Calculated properties

Within Boltzmann equation in r²SCAN, rhombohedral Na2CrO4 [R-3, #148] (temperature: 300) is found to have a mean width of the phonons, as a share of their frequency, at 300 K by the Boltzmann equation in r2SCAN of 17.3 %.